DFT results

hcp iron, ε_[1-100] = +1%, uniaxial; optB88-vdW; density of states within about 0.2 eV of the Fermi level: 1.284 states/eV per atom; mean Fermi velocity: 3.493 10⁵ m/s; energy relative to the unstrained cell: 1.467 meV/atom; uniaxial stress, positive in tension: 4.521 GPa